DFT results

Within GGA-PBEsol, a neutral vacancy on the chlorine sublattice in a sheet of CdCl2 (cadmium dichloride) (36 atoms per supercell) (remark: doubtful) is found to have a CBM depth below vacuum of 4.9 eV.
Within r²SCAN+rVV10, the (010) surface of Ca2PbSnO6 in P21/c (8.7 Å film) is found to have a CBM depth below vacuum of 5.1 eV.
Within BLYP, the (11-20) surface of MgCd2Zn2Se5 in R3m (thickness t = 6.2 Å) is found to have a CBM depth below vacuum of 3.6 eV.
The (100) surface of YBO2Se in Cmc2_1 (thickness t = 11.2 Å) was studied in r2SCAN meta-GGA, where its CBM depth below vacuum equals 2.2 eV.
Within r²SCAN+D3(BJ), a sheet of SiP2 is found to have a CBM depth below vacuum of 4.2 eV.
Within HSE06 hybrid DFT, the (11-20) surface of CsTlZn2Sb2 in P-3m1 (thickness t = 11.3 Å) is found to have a CBM depth below vacuum of 2.8 eV.
A (110)-oriented film of Cs2In2As2S (film thickness ~12 Å, plane indexed on the ordered lattice) was studied in r2SCAN meta-GGA, where its CBM depth below vacuum equals 2.1 eV.
The (100) surface of HgZn2SSe2 in I-4m2 (thickness t = 6.0 Å) was studied in N12-SX, where its CBM depth below vacuum equals 3.7 eV.
Within HSE06 hybrid DFT, the (010) surface of MgPb3S3Se in Cm (thickness t = 4.1 Å) is found to have a CBM depth below vacuum of 2.6 eV.
An atomically thin sheet of Zr4S5SeTe2 in Pm (2-layer slab) was studied in mBEEF (remark: doubtful), where its CBM depth below vacuum equals 5.3 eV.
Within rev-vdW-DF2, a tin dopant on a gallium site in a sheet of GaAlSe3 (1 in every 6 substituted) is found to have a CBM depth below vacuum of 5.5 eV.
Experimentally, ZnO (phase not stated) has an electron affinity of 4.1 eV (from conduction band level relative to vacuum). Within HLE16, the (001) surface of ZnO (zinc monoxide) in Pnma (thickness t = 7.8 Å) is found to have a CBM depth below vacuum of 3.5 eV.